Ga on Al's site next to Li on Al's site in wurtzite AlN [P63mc] (charge -2, atom: Li with 4 N at 2.01 to 2.06 Å, part of the defect) was studied in HSE06 ΔSCF on r2SCAN geometries (remark: such values missed their lab check, which had only other elements), where its core-level Li 1s binding-energy shift (relative to Li on Al's site at charge -2) equals -0.02 eV.
One He atom in amorphous GeSe (at one cell's lowest site, centred 2.96 Å from the nearest atom of the undisturbed glass, closest contact He to Se 3.08 Å, at rest) was studied in r2SCAN+rVV10 (remark: a learned potential made the glass), where its harmonic wavenumber of the guest with the glass held still (highest mode) equals 210 cm-1, its harmonic wavenumber of the guest with the glass held still (2nd highest mode) equals 170 cm-1 and its harmonic wavenumber of the guest with the glass held still (3rd highest mode) equals 120 cm-1.
Within r2SCAN on r2SCAN+rVV10 geometries, a surface F atom (bonded to Zr of the adsorbate; 0.4 Å above the adsorbate-free surface's top heavy atom) beside reacted Zr(NMe2)4 (split into C6H18FN3Zr (with F from the slab, on O and Si) and C2H6N (on Si)) on SiO₂(101) (α-cristobalite, 4.9 F nm⁻²) (surface coverage 0.61 nm⁻²) (remark: other products may be lower) is found to have a Bader charge of F (ground state) of -0.72 e and a Bader charge of F (with the core hole, counting its charge) of 0.00 e.
Within r2SCAN meta-GGA, interstitial C at the coincidence interface of C54 TiSi2(001) with N-terminated wurtzite AlN(000-1) (one solute atom per 0.79 nm², matched at 4:9 surface cells, rotated by 0.1°, AlN strained by 2.5% and 1.9%, with a the shortest axis and c the longest) (remark: this method missed its lab check; an idealized interface, with no sites tried inside the AlN; the fracture surfaces are metastable; the conductor would break within itself first) is found to have a Rice-Wang change in the work of separation per solute atom (negative if embrittling) (solute on the TiSi2 fracture surface) of -0.02 eV and a change in the work of separation per area (solute on the TiSi2 fracture surface) of 0.00 J/m².